Crystal, Symmetry, System, Method, Remark, Result
scandium hafnium nitride (Sc2HfN), #71, (105) face, r²SCAN+rVV10, -, surface energy per unit area 1.73 J m⁻²
palmierite-type lead orthovanadate, -, -, r2SCAN, -, calculated density 7.48 g/cm^3; energy relative to competing phases 21 meV/atom; cohesive energy 5.15 eV/atom
ordered In1.5Ga0.5O3, #148, -, r2SCAN, -, volume 12.2 Å3/atom
MnHfBr6, P-31c, -, HSE06, -, calculated band gap 3.82 eV
PbY4Ti3O14, R-3m, -, an optimally tuned hybrid with spin-orbit coupling, -, calculated band gap 4.49 eV
calcium cobalt boride (CaCo2B6), #71, -, r2SCAN, -, B0 221 GPa
Ba2Lu2O5, Ima2, -, HSE06, -, calculated band gap 3.79 eV
LaAsTe, Pnma, -, HSE06, -, calculated minimum direct band gap 0.48 eV
yttrium indium gallium oxide (YIn7Ga24O48), #8, -, B3LYP, -, volume 12.3 Å3/atom
GeAsSe, #52, -, r²SCAN+rVV10, -, B0 28 GPa
Zr2Nb2C3, C2/m, (201) surface, r2SCAN, -, vacuum work function 3.48 eV
Mn-Al compound Mn3Al4, #71, -, r2SCAN, the magnetic order is undecided, maximum magnetic moment on an individual atom 3.38 μB; saturation magnetization 0.00 T; abs(P(EF)) 0.00 %; energetic preference for ferromagnetism over the lowest-lying alternative ordering -95 meV per magnetic atom
TiNbGa, P63/mmc, -, r2SCAN, -, shear modulus G 87 GPa; modulus of elasticity 220 GPa
antiperovskite Ti3InN, -, -, "r²SCAN, at 300 K with vibrations", -, equilibrium volume at 300 K (r2SCAN + phonons) 14.87 Å3/atom
LaScO3 (lanthanum scandate), #167, (10-14) face, r2SCAN, -, surface energy per unit area 1.15 J m⁻²
K-Pd-Hg compound KPd3Hg2, #191, (11-21) face, r2SCAN, -, vacuum work function 3.93 eV
Gd2Mo3O12 (gadolinium molybdate), #113, -, r2SCAN, -, E_f(V_O) at the surface 4.37 eV
lanthanum gallium oxide (La2Ga4O9), #55, -, HSE06, -, calculated minimum direct band gap 4.59 eV
barium strontium vanadium oxide (Ba2SrV2O8), #160, -, HSE06, -, calculated minimum direct band gap 5.50 eV
Nb2Cr2C3, R-3m, (10-17) surface, r2SCAN, "on (10−17), O next to Cr, H to C", r2SCAN energy of H2O fragments coadsorbed on neighboring sites -1.22 eV
strontium gallium oxide (Sr3Ga2O6), #161, (11-20) face, r2SCAN, -, surface energy per unit area 1.55 J m⁻²
niobium iron phosphide (Nb4FeP), #97, (321) face, r2SCAN, -, surface energy per unit area 2.54 J m⁻²
hafnium zirconium arsenide (Hf2ZrAs), #63, (100) face, r2SCAN, -, surface energy per unit area 2.00 J m⁻²
calcium lead selenide (Ca3PbSe4), #47, -, r²SCAN+rVV10, -, shear modulus G 34 GPa; modulus of elasticity 84 GPa
Cu5O2(AsO4)2, P-1, -, r²SCAN+U, -, enthalpy of formation -1.08 eV/atom
Sn15CH64, P1, -, rev-vdW-DF2, -, magnetization M 0.00 μ_B/atom
ordered Mg0.2Hg0.8Se, #119, -, r²SCAN+rVV10, -, calculated density 7.15 g/cm^3; energy relative to competing phases 31 meV/atom; cohesive energy 2.30 eV/atom; density of states at the Fermi level 0.00 per eV per atom
Ca3Rh2Bi3, Cmcm, -, r2SCAN, -, volume 25.5 Å3/atom
La-Ga-Al compound La2Ga6Al, #164, helium in an interstitial position (He_i), r2SCAN, -, Eb of one added He atom -2.14 eV; relaxation volume of one He interstitial 11.4 Å3; change in the cell's net magnetic moment due to a single helium interstitial 0.00 μB
HfFeAl, Cmcm, (112) surface, r2SCAN, -, surface energy per unit area 2.26 J m⁻²
copper iron sulfide (Cu3FeS4), #156, -, r2SCAN, -, B0 82 GPa
C15 ZrIr2, -, -, r2SCAN, -, shear modulus G 135 GPa; modulus of elasticity 346 GPa